Computed values

Mg$_2$GaSbN$_4$ (Pmc2$_1$) by PBEsol => conduction-band effective mass 0.14 m_e
TiAlN$_2$ (I$\bar{4}$2d), neutral aluminum vacancy, cell size N$_{atoms}$ = 32 by WC => density of states within about 0.4 eV of the Fermi energy 0.435 states/eV per atom
Ba$_2$Ir$_3$O$_8$ (C2/m), (110) face, slab thickness = 5.6 Å by SG4 => density of states within about 0.2 eV of the Fermi energy 0.514 states/eV per atom
monoclinic Ba$_2$BiTaO$_6$, chromium replacing bismuth, 1 in every 4 substituted by r2SCAN => substitutional energy -2.37 eV
RuB (I41md) by r2SCAN+rVV10 => calculated E$_{gap}$ 0.00 eV
PtNiGe$_2$ (P2$_1$/m), (010) face, slab thickness = 7.2 Å by r2SCAN => surface energy 1.43 J/m²
BaAg$_2$SnS$_2$Se$_2$ (C2), (100) face, slab thickness = 12.3 Å by vdW-DF-C09 => calculated direct band gap 0.850 eV
Mg$_2$La$_3$In$_4$ (C2/m), (010) face, slab thickness = 9.9 Å by r2SCAN+D3(BJ) (remark: doubtful: it includes the strain energy of another functional's geometry) => surface energy 1.11 J/m²
MgAuIn (F$\bar{4}$3m), silver replacing indium, 1 in every 16 substituted by HSE06 => density of states within about 0.4 eV of the Fermi energy 0.381 states/eV per atom
MnAl$_6$Si$_2$ (P$\bar{6}$2m), (10$\bar{1}$0) face, slab thickness = 5.9 Å by PBEsol => magnetic moment per atom 0.14 μB per atom
Mg$_5$Zn (P4/mmm), neutral magnesium vacancy (site 2 of 3), cell size N$_{atoms}$ = 54 by HSE06 => density of states within about 0.4 eV of the Fermi energy 0.365 states/eV per atom
BaLaCuSe$_3$ (Pnma), calcium replacing lanthanum, 1 in every 8 substituted by r2SCAN => calculated largest energy gap near the Fermi level 1.474 eV, calculated gap between the highest occupied and lowest unoccupied levels 0.000 eV
alpha-lead dioxide, bismuth replacing lead, 1 in every 8 substituted by PBEsol => substitutional energy -0.76 eV
CsLiHgSe$_2$ (Cmme), copper replacing mercury, 1 in every 6 substituted by B1WC => calculated largest energy gap near the Fermi level 2.149 eV, total spin magnetic moment of the cell 1 Bohr magnetons, largest atomic spin magnetic moment 0.209 Bohr magnetons
HfPt$_6$Ga (P4/mmm) by HISS => density of states within about 0.4 eV of the Fermi energy 0.370 states/eV per atom
TiTaMoAl (P4mm), hafnium replacing tantalum, 1 in every 8 substituted by r2SCAN => substitutional energy 0.00 eV